According to rVV10, As_Se (site 1 of 4) in Sn3Ge5Se5Te3 (Cm) (1 out of 10) has a substitution energy of 1.4 eV. According to PBEsol, Ba2Pb2Hf3ZrO12 (P-4m2) (remark: doubtful) has a hole conductivity effective mass (directional harmonic mean) of 1.582 m_e. At the HSE06 level, Ga_Si in HgCu2SiS3Te (Cm) (1 out of 4) (remark: doubtful: a missing or small moment may come from starting with too little spin, or none) shows a calculated widest band gap in the vicinity of the Fermi level of 1.207 eV and a calculated HOMO-LUMO gap of 0.000 eV. At the MS1 level, the (11-20) surface of CsIrS2 (P63/mmc) (9.4 Å film) (remark: doubtful: it includes the strain energy of another functional's geometry) shows a surface energy of 0.6 J/m2. At the SevenNet-l3i5 (machine-learned potential) level, Nb_Ge (6-fold site) in orthorhombic CaGe2O5 (1 out of 8) shows a substitution energy of -2.0 eV. According to PBEsol, the (11-20) surface of GdGa2 (P6/mmm) (8.4 Å film) has a vacuum work function of 4.2 eV. At the r²SCAN level, Sr2FeMoO6 (I4/m) shows a calculated band gap of 0.0 eV. In the lab, it shows a band gap of 0 eV (tetragonal double perovskite, metallic, no gap). At the optB88-vdW level, the (100) face of Li3NbO4 (lithium niobium oxide) (I4/mmm) (8.2 Å thick film) shows an ionization potential of 6.5 eV. According to HSE12s, a (0001) film of Rh2Co (about 13 Å thick ({111} on the underlying cubic axes), with Ir for the outermost Rh) has a total magnetic moment per atom of 1.6 Bohr magnetons per atom. At the r2SCAN-L level, intermetallic CoCu3 (P-6m2) shows a mean density of states in a window of roughly ±0.2 eV centred on EF of 0.530 states/eV per atom, a mean magnitude of the group velocity on the Fermi surface of 5.109 10⁵ m/s, a spin polarisation near the Fermi level of -39.86 % and a highest spin moment of any atom of 1.650 μB. According to PET-OMat-S (machine-learned potential), intermetallic Fe5AgPt3Ni (Pmm2) has a G_Hill of 99.19 GPa, a Hill Young's modulus EH of 233.1 GPa, a max. Γ phonon freq. (computed cell) of 255.1 1/cm, a Poisson's ratio from the Hill-averaged bulk and shear moduli of 0.175, a polycrystalline longitudinal sound velocity of 4.398 km s⁻¹ and a S-wave velocity of the polycrystalline material of 2.760 km s⁻¹. At the PET-OMAD-S+D3(BJ) (machine-learned potential) level, the (100) face of In2GaAl2Sb5 (indium gallium aluminum antimonide) (I-4m2) (8.9 Å thick film) shows a surface energy of 0.7 J/m2. At the r²SCAN level, Ti7CN6 (C2/m) shows a mean density of states in a window of roughly ±0.4 eV centred on EF of 0.390 states/eV per atom. At the MEAM (force field) level, an intermetallic Pt3Cu(110) slab (P4/mmm) (3.9 Å thick film) shows a surface energy of 2.1 J/m2. At the SevenNet-l3i5 (machine-learned potential) level, BaCoAuP (barium cobalt gold phosphide) (P4/nmm) shows an elastic stiffness constant C44 of 13.86 GPa, a Poisson's ratio from the Hill-averaged bulk and shear moduli of 0.326, a polycrystalline longitudinal sound velocity of 3.416 km s⁻¹, a S-wave velocity of the polycrystalline material of 1.735 km s⁻¹ and a Debye temperature derived from elastic moduli of 207.3 K. At the MACE-MPA-0 (machine-learned potential) level, intermetallic Ce2Ru2Al (Cmce) shows an E_f of -0.5 eV/atom. According to r2SCAN+rVV10, a neutral Zr vacancy (6-fold site) in Zr3N4 (R-3m) (28-atom cell, N-rich) has a formation energy E_f of 6.8 eV. According to SG4, the (010) face of HgZnSe2 (mercury zinc selenide) (Cm) (10.3 Å thick film) has an EA of 4.4 eV. At the r2SCAN+rVV10 level, V_O⁰ (next to 1 Ni) in Ba2NiO4 (barium nickel oxide) (I4/mmm) (supercell of 35 atoms) shows a mean density of states in a window of roughly ±0.4 eV centred on EF of 0.476 states/eV per atom. At the PET-OMat-S+D3(BJ) (machine-learned potential) level, Hf3ZrPd4Ge4 (hafnium zirconium palladium germanide) (Pm) shows a S-wave velocity of the polycrystalline material of 2.632 km s⁻¹ and a Debye temperature derived from elastic moduli of 343.1 K. At the r2SCAN+SOC level, a neutral W vacancy in TiWMo2Si8 (P4/mmm) (48-atom cell, from the pure elements) (remark: doubtful: it includes the strain energy of another functional's geometry) shows a formation energy E_f of 4.0 eV. According to PBEsol, an intermetallic BaSr2In3(110) slab (P4/mmm) (8.6 Å thick film) has a vacuum work function of 3.2 eV. According to HSE06, a vanadium atom occupying a chromium lattice site (site 1 of 2) in Cr3C2 (chromium carbide) (Cmcm) (1 out of 18) (remark: doubtful: it includes the strain energy of another functional's geometry) has a substitution energy of -1.9 eV. At the CAM-B3LYP level, Zn substituting for Cu in Cu2SiS3 (Cmc21) (1 in 12) shows a calculated HOMO-LUMO gap of 3.597 eV, a total magnetization of the cell of 1 μB and a highest spin moment of any atom of 0.207 μB.